| compound | space group | theory | density of states within about 0.2 eV of the Fermi energy [states/eV per atom] |
|---|---|---|---|
| monoclinic Zn2Rh4Sr3 | C2/m, No. 12 | r2SCAN | 0.760 |